Task: estimate the r2SCAN+rVV10 result for Si,C-codoped wurtzite Al0.75Sc0.25N with 8.33% of the cation sites occupied by Si and 8.33% of the anion sites by C (unstressed, disorder represented by a single Al32Sc12Si4C4N44 quasirandom cell).
Answer: CN_eff(N) 3.8, mean interatomic distance from N to its bonded neighbors 1.924 angstrom, CN_eff(C) 3.9 and mean interatomic distance from C to its bonded neighbors 1.926 angstrom

Task: estimate the r2SCAN+rVV10 result for Zn+Mo co-substituted rocksalt GaN (cation-site fractions: 6.25% Zn, 2.08% Mo) (unstressed, disorder represented by a single Ga44Zn3MoN48 quasirandom cell).
Answer: CN_eff(N) 5.9 and mean interatomic distance from N to its bonded neighbors 2.106 angstrom

Task: estimate the r2SCAN+rVV10 result for layered hexagonal phase of GaN containing calcium at 25% and hafnium at 25% of the cation sites, constrained to stay flat (unstressed, disorder represented by a single Ga24Ca12Hf12N48 quasirandom cell).
Answer: CN_eff(N) 3.7 and mean interatomic distance from N to its bonded neighbors 2.071 angstrom

Q: What does r2SCAN+rVV10 give for ZB Al0.67Sc0.33N:Ca (Ca on 18.8% of cation sites, compensating V_N on 6.25% of N sites) (unstressed, disorder represented by a single Al23Sc16Ca9N45 quasirandom cell)?
A: The CN_eff(N) is 3.4 and the mean interatomic distance from N to its bonded neighbors is 1.976 angstrom.

Task: estimate the r2SCAN+rVV10 result for layered hexagonal (held flat) Al0.67Sc0.33N with Ga on 25% of the cation sites (stress-free, one quasi-random Al20Sc16Ga12N48 cell).
Answer: CN_eff(N) 4.4 and mean interatomic distance from N to its bonded neighbors 2.024 angstrom

Task: estimate the r2SCAN+rVV10 result for Al0.75Sc0.25N:Hf with compensating cation vacancies, layered hexagonal with the layers fixed flat, cation-site fractions 6.25% Hf and 2.08% vacant (unstressed, disorder represented by a single Al32Sc12Hf3N48 quasirandom cell).
Answer: CN_eff(N) 4.4 and mean interatomic distance from N to its bonded neighbors 2.003 angstrom

Task: estimate the r2SCAN+rVV10 result for sphalerite-type GaN with Ca and Hf occupying 4.17% and 4.17% of the cation sublattice, respectively (unstressed, disorder represented by a single Ga44Ca2Hf2N48 quasirandom cell).
Answer: CN_eff(N) 3.9 and mean interatomic distance from N to its bonded neighbors 1.957 angstrom

Q: What does r2SCAN+rVV10 give for zinc blende GaN with Ca on 8.33% of the cation sites and Ge on 8.33% of the cation sites (stress-free, one quasi-random Ga40Ca4Ge4N48 cell)?
A: The CN_eff(N) is 3.8 and the mean interatomic distance from N to its bonded neighbors is 1.948 angstrom.

Q: What does r2SCAN+rVV10 give for Li-P co-doped wurtzite AlN with 16.7% Li and 16.7% P on the cation sites (unstressed, disorder represented by a single Al32Li8P8N48 quasirandom cell)?
A: The CN_eff(N) is 3.2 and the mean interatomic distance from N to its bonded neighbors is 1.804 angstrom.

Task: estimate the r2SCAN+rVV10 result for layered hexagonal (held flat) AlN with Mg on 16.7% of the cation sites and Ta on 8.33% of the cation sites (clamped to the wurtzite phase's (0001) plane at -1% biaxial strain, one quasi-random Al36Mg8Ta4N48 cell).
Answer: CN_eff(N) 3.5 and mean interatomic distance from N to its bonded neighbors 1.843 angstrom

Q: What does r2SCAN+rVV10 give for Zn-Ge co-doped wurtzite GaN with 4.17% Zn and 4.17% Ge on the cation sites (unstressed, disorder represented by a single Ga44Zn2Ge2N48 quasirandom cell)?
A: The CN_eff(N) is 4.0 and the mean interatomic distance from N to its bonded neighbors is 1.942 angstrom.

Q: What does r2SCAN+rVV10 give for B-doped zinc-blende Al0.67Sc0.33N (4.17% of cations replaced) (unstressed, disorder represented by a single Al30Sc16B2N48 quasirandom cell)?
A: The CN_eff(N) is 3.7 and the mean interatomic distance from N to its bonded neighbors is 1.922 angstrom.